First-principles data

PBEsol predicts that NbSSe (P6̄m2) (ordered, space group P6̄m2, 30% unlike pairs) (remark: doubtful) has a DOS within ~0.4 eV of E_F of 0.706 states/eV per atom.
r²SCAN predicts that CoNi₃Si₈ (Cmmm) has a DOS within ~0.4 eV of E_F of 0.157 states/eV per atom.
LDA predicts that CrTiNbN3 (P-3m1) has a DOS within ~0.4 eV of E_F of 0.513 states/eV per atom, a spin polarization near E_F of 7.83 % and a max. atomic spin moment m_s of 1.749 μ_B.
PBE gives Nb₅C₆ (P6₃/mcm) (at the lattice parameters of Nb₅N₆) a DOS within ~0.4 eV of E_F of 0.389 states/eV per atom.
AM05 gives Ca₂Mn₂N (P4/mmm) a DOS within ~0.4 eV of E_F of 0.907 states/eV per atom and a max. atomic spin moment m_s of 4.176 μ_B.
r²SCAN predicts that Te (Pm3̄m) (at p = 4 GPa) has a DOS within ~0.4 eV of E_F of 0.508 states/eV per atom.
PBE gives TaW2N3 (C2/m) (at 7.5 GPa) a DOS within ~0.4 eV of E_F of 0.514 states/eV per atom.
TPSS gives In₃NPAs (Cm) a DOS within ~0.4 eV of E_F of 0.140 states/eV per atom.
PBEsol gives SnFeGe (Ima2) (AFM, alternating (110) planes) a DOS within ~0.4 eV of E_F of 0.830 states/eV per atom and a max. atomic spin moment m_s of 1.425 μ_B.
LDA predicts that Sn3Si3C2Ge4 (Pmm2) (+2% biaxial strain in the (100) plane, other dimensions held) has a DOS within ~0.4 eV of E_F of 0.162 states/eV per atom.
r2SCAN+rVV10 predicts that TaAsBr (P3̄m1) has a DOS within ~0.4 eV of E_F of 0.436 states/eV per atom.
PBEsol predicts that Co₂ZnO₃ (C2/m) (AFM, alternating (010) planes) has a DOS within ~0.4 eV of E_F of 0.973 states/eV per atom and a max. atomic spin moment m_s of 2.371 μ_B.
RPBE gives HfTiRu2O8 (P2/m) a DOS within ~0.4 eV of E_F of 0.652 states/eV per atom.
PBEsol predicts that Ru₃Cu₂NiAl₆ (Cmmm) (uniaxially strained by -1.2% along [010]) has a DOS within ~0.4 eV of E_F of 0.305 states/eV per atom, a strain energy E_s of 1.719 meV atom⁻¹ and a uniaxial stress (+ tensile, − compressive) of -3.497 GPa.
PBE gives NbWCN (P3m1) (+2.4% biaxial strain parallel to (0001)) a DOS within ~0.4 eV of E_F of 0.419 states/eV per atom and a direction-averaged in-plane stress σ_ip (positive for tension) of 14.88 GPa.
PBE+D3(BJ) predicts that VSe₂ (P3̄m1) has a DOS within ~0.4 eV of E_F of 0.640 states/eV per atom and a max. atomic spin moment m_s of 0.338 μ_B.